tetragonal BiSn2In9 [P4/mmm, No. 123], neutral Sn-on-In antisite defect (site 3 of 4), 24-atom supercell by DFT (r2SCAN) → average DOS within approximately ±0.4 eV of the Fermi level 0.485 states/eV per atom
rhombohedral InAuCu3Sb [R3m, No. 160] by PET-MAD-S 1.6 (machine-learned potential) → elastic Debye temperature θD 162.8 K
pseudobrookite-type TiSc2O5(001) surface, 10.0 Å thick film by vdW-DF3-opt1 → ionization energy 7.49 eV
rhombohedral InScS2 [R-3m, No. 166], In-site Zn, 1/7 substitution by hybrid DFT (HSE06) (remark: doubtful: it includes the strain energy of another functional's geometry) → substitutional energy 1.36 eV
hexagonal CuPt2 [P63/mmc, No. 194] by DFT (r2SCAN) → cell volume per atom 14.2 A^3/atom
Li2PbGeCl6 [R3] by PET-OMAD-S (machine-learned potential) → ΔEf -1.33 eV per atom
NaGeP [P63mc], (11-20) surface, 10.9 Å film by DFT (LDA) → electron affinity χ 3.36 eV
orthorhombic TaTi2Si6 [C222, No. 21], neutral Si vacancy defect (10-fold site), 36-site supercell, all Δμ = 0 relative to the elemental phases by PET-OMat-S (machine-learned potential) → formation enthalpy 2.06 eV
zinc-blende cadmium(II) sulfide [F-43m, No. 216], Cd-site Si, 1/16 substitution by r2SCAN50 (remark: doubtful) → calculated widest DOS gap near the Fermi level EF 2.995 eV; vs experiment: undoped CdS (zincblende, F-43m): band gap = 2.53 eV (300 K, direct)
monoclinic Ga7N4P3 [Cm, No. 8] by HSE12s → calculated E_LUMO − E_HOMO 0.000 eV
orthorhombic SnGe5 [Pmm2, No. 25], Ge-site Sb (site 4 of 7), 1/20 substitution by SevenNet-l3i5 (machine-learned potential) → substitutional energy 0.32 eV
rhombohedral SnPb3Te4 [R-3m, No. 166] by evGW0@r2SCAN → calculated widest DOS gap near the Fermi level EF 0.767 eV, calculated E_LUMO − E_HOMO 0.767 eV
orthorhombic Zr2CaTeO8 [Cmmm, No. 65] by MACE-MPA-0 (machine-learned potential) → G_Hill 70.76 GPa, E_VRH 184.1 GPa, ν_VRH 0.300
hexagonal SnNi2Zr(10-10) surface [P63/mmc, No. 194], 7.3 Å thick film by r2SCAN+rVV10 (remark: doubtful: it includes the strain energy of another functional's geometry) → surface energy γ 2.45 J/m2
trigonal Al2Ga3BAs6 [P3m1, No. 156], neutral As vacancy defect (site 2 of 6), 48-atom supercell by vdW-DF2 (remark: doubtful: the moment doesn't fit the electron count, so bands are partly filled on this k-mesh) → cell spin magnetic moment 0.766 μB, highest spin magnetic moment among all atomic sites 0.035 μB
orthorhombic IrCoLa [Imma, No. 74] by MACE-MPA-0 (machine-learned potential) → bulk modulus B0 131 GPa
Pb5S2SeTe2 [Imm2] by DFT (r2SCAN) → cell parameter a 4.392 Å, length of lattice vector b 6.290 Å, lattice parameter c 22.07 Å
hexagonal In3Zn2 [P63/mmc, No. 194], In-site Cd (10-fold site), 1/18 substitution by hybrid DFT (HSE06) → substitutional energy 0.14 eV
KNaMg2P2 [P4mm], neutral Na-on-Mg antisite, 24-atom cell by PBE0-1/3 → calculated widest DOS gap near the Fermi level EF 1.878 eV, calculated E_LUMO − E_HOMO 0.000 eV, cell spin magnetic moment 1 μB, highest spin magnetic moment among all atomic sites 0.179 μB
rhombohedral silver bismuth telluride [R-3m, No. 166], neutral Te vacancy defect, 28-site supercell, all Δμ = 0 relative to the elemental phases by DFT (r2SCAN) → formation enthalpy 1.77 eV
tetragonal lithia(001) surface [P42/mnm, No. 136], 13.8 Å thick film by SCAN → ionization energy 5.15 eV
tetragonal ordered W0.5Mo0.5Al [P4mm, No. 99] by DFT (r2SCAN) → cell parameter a 3.230 Å, lattice parameter c 5.858 Å, volumetric mass density 9.066 g/cm³, ⟨dNN⟩ 2.689 Å, shortest interatomic distance d_min 2.662 Å
KPtF6 [R-3] by DFT (LDA) (remark: doubtful: it includes the strain energy of another functional's geometry) → ΔEf -2.04 eV per atom
orthorhombic Al5AuPtLa(010) surface [Imm2, No. 44], 10.9 Å thick film by vdW-DF-cx → surface energy γ 1.56 J/m2